DFT results

With BEEF-vdW on rev-vdW-DF2 geometries, we obtain for an ordered monolayer of the thiol C18H38S (R-SH → RS* + ½ H2, R = octadecyl) on bare TiC(100) surface (grafting density 4.29 molecules/nm², 2 per simulation cell) (remark: this kind of calculation missed its lab check; such changes were mostly too negative) a change in work function after coating (Δφ) of -1.78 eV.

With r2SCAN+rVV10, we obtain for the etch step H(g) → H (on the site's neighbour Si), with the surface's Ge-Si parted (the first reaction of H• near the Ge-Si back bond of (*Si)2(*SiCl)GeCl) on chlorine-passivated Si0.5Ge0.5(100)-2×1 surface with a single Cl bonded to every dimer atom (near the site: one Si that starts bonded to Si at 2.34, Ge at 2.39, Ge at 2.40 and Ge at 2.40 Å, 1.22 nm² cell) (remark: not checked against measurements; one random arrangement of the alloy) an adsorption energy E_ads before reaction (negative = exothermic) of -0.07 eV and a reaction energy ΔEr (product relative to isolated reactants) of -1.20 eV.